According to LDA, monoclinic CdLi₂GeSe₂Te₂ (C2) (remark: doubtful: it includes the strain energy of another functional's geometry) has an energy relative to the Fmm2 order of -9.273 meV/atom.
At the PBEsol level, monoclinic HgAg₂SiSe₂Te₂ (Pm) shows an energy relative to the Fmm2 order of -0.424 meV/atom.
At the r²SCAN level, Ag2CdSnSe2Te2 (C2) shows an energy relative to the Fmm2 order of -7.355 meV/atom.
At the HSE06 level, monoclinic SnHgCu₂S₂Se₂ (C2) (remark: doubtful: it includes the strain energy of another functional's geometry) shows an energy relative to the Fmm2 order of 8.158 meV/atom.
At the PBEsol level, orthorhombic HgCu₂GeSe₂Te₂ (Amm2) shows an energy relative to the Fmm2 order of 0.977 meV/atom.
According to r²SCAN, Mn3Al3SiGe2 (Aem2) has an energy relative to the Fmm2 order of -2.251 meV/atom.
According to SG4, Cr3FeCo4 (P21/m) (remark: doubtful: it includes the strain energy of another functional's geometry) has an energy relative to the Fmm2 order of 0.622 meV/atom.
According to PBEsol, monoclinic InHg₂AgSe₂S₂ (Pc) has an energy relative to the Fmm2 order of -2.036 meV/atom.